crystal	symmetry	method	formation energy per atom [eV atom⁻¹]
Ba$_{5}$Mn$_{2}$O$_{7}$	P-1, No. 2	r2SCAN+U	-2.56
Ra$_{5}$SbSe$_{4}$	C2/m, No. 12	r2SCAN	-1.94
GaNi$_{2}$O$_{4}$	Imma, No. 74	r2SCAN+U	-1.42
Mo$_{7}$O$_{22}$Rb$_{2}$	P1, No. 1	r2SCAN	-2.10
B$_{2}$F$_{7}$Tl	P3$_{1}$, No. 144	r2SCAN	-2.89
F$_{6}$FeNi	P4/m, No. 83	r2SCAN+U	-2.19
BNaS$_{4}$Ta$_{3}$	Pm, No. 6	r2SCAN	-1.24
BrCo$_{2}$N	C2, No. 5	r2SCAN+rVV10	0.01
Na$_{3}$PbTl$_{4}$	I-42d, No. 122	r2SCAN	-0.12
BaCl$_{3}$Cs	Cmcm, No. 63	r2SCAN+rVV10	-2.69
ClSbSe	R-3m, No. 166	optB86b-vdW	-0.60
O$_{6}$OsTl$_{5}$	C2/m, No. 12	r2SCAN	-0.90